r²SCAN+rVV10 predicts that YScO₃(100) covered by Na₂PtO₂(001) has a work of separation of 0.937 J/m², a shortest distance across of 2.20 Å and an interface dipole of -1.72 eV.
r²SCAN+rVV10 predicts that Fm-3m GeTe(100) on P63/mmc BN(0001) has a work of separation of 0.339 J/m², a shortest distance across of 3.62 Å and an interface dipole of 0.284 eV.
r²SCAN+rVV10 predicts that P21/m ZrTe3(001) on P63mc MoN(10-10) has a work of separation of 0.794 J/m², a shortest distance across of 2.71 Å and a contact potential of 0.285 eV.
r²SCAN+rVV10 gives CaO(100) covered by SmRh(110), lattice match 2 (remark: this method failed a lab check: work of separation) a work of separation of 1.18 J/m².
r²SCAN+rVV10 gives monoclinic Ga₂O₃(100) covered by CrN(100) a work of separation of 2.72 J/m², a shortest distance across of 2.02 Å and an interface dipole of -0.00276 eV.
r²SCAN+rVV10 predicts that HfSiO₄(101) covered by ScPtSb(110) has a work of separation of 1.35 J/m², a shortest distance across of 2.11 Å and an interface dipole of 1.58 eV.
r²SCAN+rVV10 predicts that Bi₂O₂Te(103) covered by Ag(110) (remark: this method failed a lab check: work of separation) has a work of separation of 1.08 J/m².
r²SCAN+rVV10 predicts that c-BN(100) covered by tetragonal HfO₂(001), lattice match 2 has a work of separation of 5.19 J/m², a shortest distance across of 1.52 Å and an interface dipole of -3.12 eV.